[r²SCAN] Ni4Rh3Ir [C2/m]: plasma frequency = 6.23 eV, rms Fermi velocity = 4.10 ×10⁵ m/s, resistivity times mean free path = 6.04 ×10⁻¹⁶ Ω m², lowest plasma frequency = 5.83 eV, highest plasma frequency = 6.52 eV, resistivity times mean free path along best axis = 5.62 ×10⁻¹⁶ Ω m²
[r²SCAN] Mg3Cu4Al7 [C2/m]: plasma frequency = 5.66 eV, rms Fermi velocity = 8.52 ×10⁵ m/s, resistivity times mean free path = 13.9 ×10⁻¹⁶ Ω m², lowest plasma frequency = 4.88 eV, highest plasma frequency = 6.52 eV, resistivity times mean free path along best axis = 11.0 ×10⁻¹⁶ Ω m²
[r²SCAN] Ni3Sn5Sb [P2/m, No. 10]: plasma frequency = 4.66 eV, rms Fermi velocity = 6.55 ×10⁵ m/s, resistivity times mean free path = 15.7 ×10⁻¹⁶ Ω m², lowest plasma frequency = 3.47 eV, highest plasma frequency = 5.38 eV, resistivity times mean free path along best axis = 11.8 ×10⁻¹⁶ Ω m²
[r²SCAN] Sc3GaS2 [Immm, No. 71]: plasma frequency = 3.04 eV, rms Fermi velocity = 5.89 ×10⁵ m/s, resistivity times mean free path = 31.6 ×10⁻¹⁶ Ω m², lowest plasma frequency = 2.71 eV, highest plasma frequency = 3.39 eV, resistivity times mean free path along best axis = 26.2 ×10⁻¹⁶ Ω m²